DFT results

WRh$_2$Pd in Pmmn / r2SCAN / real part of the dielectric function at 633 nm 14 / Im(ε) at 633 nm 36
SrMg$_6$Ga$_4$ in P$\bar{6}$m2 / r2SCAN / real part of the dielectric function at 633 nm -5.1 / Im(ε) at 633 nm 36
BaZnSb$_2$ in I4/mmm / r2SCAN+rVV10 / real part of the dielectric function at 633 nm 7.3 / Im(ε) at 633 nm 5.0
Nb$_2$Ga$_5$ in P4/mbm / r2SCAN / real part of the dielectric function at 633 nm 2.1 / Im(ε) at 633 nm 25
Y6Rh2In in Immm / r2SCAN / real part of the dielectric function at 633 nm -0.66 / Im(ε) at 633 nm 18
LiNiZnGa in F$\bar{4}$3m / r2SCAN / real part of the dielectric function at 633 nm -4.2 / Im(ε) at 633 nm 10
Ag5Au3 in I-4m2 / r2SCAN / real part of the dielectric function at 633 nm -16 / Im(ε) at 633 nm 2.1
Ca3Ni2As4 in C2/m / r2SCAN / real part of the dielectric function at 633 nm 2.2 / Im(ε) at 633 nm 20
Ti2RhPd2 in Cmcm / r2SCAN / real part of the dielectric function at 633 nm 16 / Im(ε) at 633 nm 17
Ba3Al3Si2 in Cmcm / r2SCAN / real part of the dielectric function at 633 nm 5.6 / Im(ε) at 633 nm 14
Sr$_3$Pd$_2$Al$_9$ in Immm / r2SCAN / real part of the dielectric function at 633 nm -2.9 / Im(ε) at 633 nm 20
Cu$_2$AuGe$_4$ in C2/m / r2SCAN / real part of the dielectric function at 633 nm -20 / Im(ε) at 633 nm 28
SrRhSn in C2/m / r2SCAN / real part of the dielectric function at 633 nm -4.2 / Im(ε) at 633 nm 17
LaMg8Ni4 in I4/mmm / r2SCAN / real part of the dielectric function at 633 nm -3.3 / Im(ε) at 633 nm 17
NiPdCu$_6$ in P4/mmm / r2SCAN / real part of the dielectric function at 633 nm -10 / Im(ε) at 633 nm 17
MgAu$_6$Zn$_8$ in R$\bar{3}$ / r2SCAN / real part of the dielectric function at 633 nm -5.9 / Im(ε) at 633 nm 15